* ordered Mg0.5Hg0.5S (Pmn2_1): TPSS volume per atom 22.8 A^3/atom
* SnCu2BeTe4 (I-4): PBEsol (remark: without LO-TO splitting) highest-frequency Γ mode without LO–TO splitting 440 cm⁻¹
* BaPdF6 (Fm-3m): PBEsol lowest zone-center optical phonon frequency (negative if imaginary) -26.98 cm⁻¹, mean electronic dielectric constant ε_∞ 2.334, static refractive index n(0) averaged over directions 1.528, optical anisotropy Δn (n_e − n_o) 0.000
* zinc(II) oxide, shear strain of +4.5% between the [1-100] and [11-20] directions: BLYP strain energy E_s 4.222 meV/atom, tangential stress 1.849 GPa
* Pd3AuW2 (Pmm2): HSE06 (remark: without LO-TO splitting) highest-frequency Γ mode without LO–TO splitting 218 cm⁻¹
* NaKCsAs (P-3m1): r2SCAN volume per atom 36.7 A^3/atom
* InMnSi (Pmmm): HSE06 calculated band gap 0.00 eV
* lutetium titanate (C2/m), +1.5% strain applied along the [001] axis: r2SCAN strain energy E_s 1.287 meV/atom, uniaxial stress (tension positive) 1.953 GPa
* In5N2PAs2 (Imm2): r2SCAN+SOC calculated band gap 0.00 eV
* Ba2AsCl (R-3m), cell parameters taken from Ba2PCl: PBEsol (remark: doubtful) mean electronic dielectric constant ε_∞ 6.673, static refractive index n(0) averaged over directions 2.583
* Ca3MgAs2N6 (P1): r2SCAN+D4 mean electronic dielectric constant ε_∞ 4.610, static refractive index n(0) averaged over directions 2.147
* GaBNP (P3m1): GLLB-SC calculated band gap 0.81 eV
* VTiSi (P4/nmm), -1% strain applied along the [100] axis: MACE-MPA-0 (machine-learned potential) lowest zone-center optical phonon frequency (negative if imaginary) 152.8 cm⁻¹
* AlNaRb2F6 (Fm-3m), cell parameters taken from K2NaAlF6: r2SCAN m_e* 0.48 m_0
* CuGaGe (P4/nmm): optB86b-vdW formation energy from the elements 0.01 eV per atom
* Pb3SnSTe3 (R3m): PBE0 (remark: doubtful: this method may have relaxed the cell to another structure than the given one) calculated minimum direct band gap 1.491 eV